{"compound": "orthorhombic Au8Cs2Rb2AsP3", "space_group": "C222", "method": "DFT-HSE06", "remark": "doubtful: it includes the strain energy of another functional's geometry", "E_mix (ref. RbCsAu4P2 and RbCsAu4As2, both I-4m2) [meV per atom]": 0.770}